ωB97X-D3(BJ) run on the reactant complex of the gas-phase protolysis RhF6 + CH3OH → Rh(CH3O)F5 + HF, quartet finished: Rh-F distance (bond that the reaction breaks) = 2.04 Å, Rh-F Mayer bond order (bond that the reaction breaks) = 0.39, H-O distance (bond that the reaction breaks) = 1.30 Å, H-O Mayer bond order (bond that the reaction breaks) = 0.40, Rh-O distance (bond that the reaction forms) = 3.71 Å, Rh-O Mayer bond order (bond that the reaction forms) = 0.00